First-principles data

When KAuH$_3$ in I4/mmm, tetragonal is calculated with PBEsol, the hole mass (harmonic mean over directions) is 0.186 m_e, the shear modulus (Hill average) is 15.04 GPa, the Young's modulus (Hill average) is 36.55 GPa, the elastic constant C11 is 40.25 GPa, the elastic constant C12 is 9.28 GPa and the elastic constant C13 is 12.18 GPa. When ordered Cs$_{1.5}$Rb$_{0.5}$Te in P$\bar{4}$m2, tetragonal is calculated with AK13 (remark: doubtful), the hole mass (harmonic mean over directions) is 3.457 m_e.